Simulation summary

When a two-dimensional crystal of BrLuO (bilayer, 180° twist, Br on top of O) is calculated with vdW-DF-C09, the calculated lowest direct band-gap energy E$_{dir}$ is 4.041 eV. We ran HISS on a two-dimensional crystal of HgSe$_{2}$Sn (parallel bilayer, Se-on-Se stacking) and found that its calculated lowest direct band-gap energy E$_{dir}$ is 0.292 eV. We ran sX-LDA on a sheet of SnAt2 (two layers, turned 180°, At over Sn) and found that its calculated lowest direct band-gap energy E$_{dir}$ is 1.979 eV. When a two-dimensional crystal of GaSe (bilayer, 180° twist, Se on top of Se) is calculated with HSEsol, the calculated lowest direct band-gap energy E$_{dir}$ is 2.402 eV. We ran HSEsol on a two-dimensional crystal of HISeZr (bilayer, 180° twist, Se on top of I) and found that its calculated lowest direct band-gap energy E$_{dir}$ is 0.963 eV. When a two-dimensional crystal of Bi$_{2}$Po$_{3}$ (bilayer, parallel stacking, Po above subsurface Po) is calculated with HSE06+D3, the calculated lowest direct band-gap energy E$_{dir}$ is 0.571 eV and the interlayer binding energy of the bilayer is 0.342 J m⁻². We ran HSE12s on a two-dimensional crystal of O$_{3}$SnZn (bilayer, parallel stacking, O over Zn) and found that its calculated lowest direct band-gap energy E$_{dir}$ is 0.502 eV. When a two-dimensional crystal of AsGaSiTe (parallel bilayer, Te-on-Te stacking) is calculated with HSE06+D3, the calculated lowest direct band-gap energy E$_{dir}$ is 1.512 eV and the interlayer binding energy of the bilayer is 0.197 J m⁻². We ran HSEsol on a two-dimensional crystal of CaIMgSb and found that its calculated lowest direct band-gap energy E$_{dir}$ is 2.743 eV. When a sheet of HfSSe (two layers, parallel, Se over S) is calculated with PBE0@PBE, the calculated lowest direct band-gap energy E$_{dir}$ is 3.264 eV. We ran v2-sregTM on a two-dimensional crystal of As$_{2}$STe$_{2}$ (bilayer, parallel stacking, Te over As) and found that its calculated lowest direct band-gap energy E$_{dir}$ is 1.043 eV. We ran r²SCAN+D3(BJ) on a sheet of CdBr2 (two layers, parallel, Br over a deeper Br) and found that its calculated lowest direct band-gap energy E$_{dir}$ is 3.720 eV.